When the point defect Mo_Hf in 1T-HfS2 is calculated with r2SCAN+rVV10 (remark: this charge state isn't settled), the minimum Mo–S interatomic distance in charge state +2 is 2.29 Å, the magnitude of the Mo displacement from its lattice site for defect charge +2 is 0.37 Å, the minimum Mo–S interatomic distance in charge state +1 is 2.25 Å, the magnitude of the Mo displacement from its lattice site for defect charge +1 is 0.29 Å, the minimum Mo–S interatomic distance in charge state 0 is 2.46 Å and the magnitude of the Mo displacement from its lattice site for defect charge 0 is 0.01 Å.